## one Ca adatom on free-standing monolayer 1T-PtSe2 with one Pt vacancy
rev-vdW-DF2 on r2SCAN+rVV10 geometries results
remark: not checked against measurements; the atom pulls one of the sheet's from its place; leaving the opening costs more
energy barrier for penetration through the sheet from above, measured from the landing site: 1.62 eV
Ea for penetration of the sheet from below, from the landing site: 1.46 eV

## single In adatom on free-standing pristine monolayer 1H-WSe2 under 6% biaxial tensile strain
rev-vdW-DF2 on r2SCAN+rVV10 geometries results
remark: not checked against measurements
permeation barrier across the sheet, referenced to the landing site: 3.02 eV

## one F atom on free-standing graphene with a 21.8° tilt boundary of pentagons and heptagons
rev-vdW-DF2 on r2SCAN+rVV10 geometries results
remark: r2SCAN+rVV10 missed the one such barrier measured; bonds of the sheet break open; the atom probably desorbs more easily than it passes; partly strain, at r2SCAN+rVV10's lattice constant
activation energy for crossing the sheet from the site where it lands: 5.16 eV

## single Ti adatom on free-standing pristine monolayer 1H-MoS2 under 6% biaxial tensile strain
RPBE on r2SCAN+rVV10 geometries results
remark: not checked against measurements; may not be converged; a trap on the path costs more to leave; the highest hop lies on one face, not in the crossing
permeation barrier across the sheet, referenced to the landing site: 0.05 eV

## one Ca atom on free-standing monolayer 1H-MoTe2 with one Te vacancy in the upper face
r2SCAN+rVV10 results
remark: not checked against measurements; assumes that the spin changes freely
energy barrier for penetration through the sheet from above, measured from the landing site: 3.98 eV
Ea for penetration of the sheet from below, from the landing site: 2.07 eV

## one Si atom on free-standing monolayer h-BN with an O-substituted single B vacancy (its 3 rim atoms replaced by O)
r2SCAN+rVV10 results
remark: r2SCAN+rVV10 missed the one such barrier measured; bonds of the sheet break open; the atom probably desorbs more easily than it passes
activation energy for crossing the sheet from the site where it lands: 2.11 eV